Simulation summary

Within r2SCAN-D4//ωB97X-D3(BJ), the gas-phase ion-pair formation e⁻ + ZrCl(NMe2)2 → Zr(NMe2)2⁺ + Cl⁻ + e⁻ (remark: not checked against measurements) is found to have a thermodynamic energy threshold E_thr at 0 K of 7.34 eV.
Within ωB97M-V//ωB97X-D3(BJ), the process RuBr₄(g) + e⁻ → RuBr₃(g) + Br⁺(g) + 2e⁻ (remark: not checked against measurements) is found to have a thermodynamic energy threshold E_thr at 0 K of 13.59 eV.
Within CCSD(T)//ωB97X-D3(BJ), the gas-phase ion-pair formation e⁻ + n-Si4H10 → SiH3SiH2SiH2⁺ + SiH3⁻ + e⁻ (parent molecule: tetrasilane) (remark: not checked against measurements) is found to have a thermodynamic energy threshold E_thr at 0 K of 8.69 eV.
Within ωB97M-V//ωB97X-D3(BJ), the gas-phase dissociative electron attachment e⁻ + ZnF(acac) → Zn(acac) + F⁻ (acac: acetylacetonato) (remark: not checked against measurements) is found to have a thermodynamic energy threshold E_thr at 0 K of 1.99 eV.
Within r2SCAN-D4//ωB97X-D3(BJ), the gas-phase electron-impact dissociative ionization CrBr + e⁻ → Cr⁺ + Br + 2e⁻ (remark: not checked against measurements; includes a large, rough spin-orbit shift) is found to have a thermodynamic energy threshold E_thr at 0 K of 10.64 eV.
Within B2GP-PLYP-D3(BJ)//ωB97X-D3(BJ), the gas-phase dissociative ionization e⁻ + Fe(CO)4(NH3) → Fe(CO)3(NH3) + CO⁺ + 2 e⁻ (remark: not checked against measurements; the double hybrid and the other functionals disagree; spin-contaminated) is found to have a thermodynamic energy threshold E_thr at 0 K of 17.11 eV.
Within CCSD(T)//ωB97X-D3(BJ), electron-impact cracking of PO₂H gas to PO₂⁺ + H + 2e⁻ (remark: not checked against measurements) is found to have a thermodynamic energy threshold E_thr at 0 K of 14.14 eV.
Within B2GP-PLYP-D3(BJ)//ωB97X-D3(BJ), electron-impact cracking of SnOI gas to SnI⁺ + O + 2e⁻ (remark: not checked against measurements) is found to have a thermodynamic energy threshold E_thr at 0 K of 10.18 eV.
Within ωB97M-V//ωB97X-D3(BJ), the gas-phase dissociative electron attachment e⁻ + Si(SiMe3)F3 → Si(SiMe3)F2⁻ + F (remark: not checked against measurements) is found to have a thermodynamic energy threshold E_thr at 0 K of 5.20 eV.
Within PBE0-D3(BJ)//ωB97X-D3(BJ), the gas-phase dissociative ionization e⁻ + AsH2Ph → AsHPh + H⁺ + 2 e⁻ (remark: not checked against measurements) is found to have a thermodynamic energy threshold E_thr at 0 K of 16.48 eV.
the gas-phase ion-pair dissociation e⁻ + SeBr₄ → SeBr₃⁺ + Br⁻ + e⁻ was studied in PBE0-D3(BJ)//ωB97X-D3(BJ) (remark: not checked against measurements), where its thermodynamic energy threshold E_thr at 0 K equals 5.95 eV.
Within r2SCAN-D4//ωB97X-D3(BJ), the gas-phase dissociative electron attachment e⁻ + HNEtMe → C2H5⁻ + NHMe (parent molecule: ethylmethylamine) (remark: not checked against measurements) is found to have a thermodynamic energy threshold E_thr at 0 K of 3.49 eV.
Within ωB97M-V//ωB97X-D3(BJ), the process HfCl(NH₂)(g) + e⁻ → Hf(NH₂)(g) + Cl⁺(g) + 2e⁻ (remark: not checked against measurements; the spin-orbit correction may lower a closed shell slightly too much) is found to have a thermodynamic energy threshold E_thr at 0 K of 18.20 eV.
the process SiCl₂(PH₃)(g) + e⁻ → SiCl(PH₃)(g) + Cl⁺(g) + 2e⁻ was studied in CCSD(T)//ωB97X-D3(BJ) (remark: not checked against measurements), where its thermodynamic energy threshold E_thr at 0 K equals 17.01 eV.
Within PBE0-D3(BJ)//ωB97X-D3(BJ), the gas-phase dissociative electron attachment e⁻ + SbOCl3 → SbOCl2 + Cl⁻ (remark: not checked against measurements) is found to have a thermodynamic energy threshold E_thr at 0 K of -0.94 eV.
electron-impact cracking of NbO₂Cl gas to NbOCl⁺ + O + 2e⁻ was studied in B2GP-PLYP-D3(BJ)//ωB97X-D3(BJ) (remark: not checked against measurements), where its thermodynamic energy threshold E_thr at 0 K equals 14.70 eV.